ordered Mg0.5Zn0.5S0.5Se0.5 (11-20) surface (space group R3m), 4.0 Å thick film
functional: PET-OMAD-S+D3(BJ) (machine-learned potential)
γ_surf: 0.7 J/m^2

FeCo2Pt5Ni2 (110) surface (space group P2/m), 6.9 Å thick film
functional: PET-OMat-S (machine-learned potential)
γ_surf: 2.1 J/m^2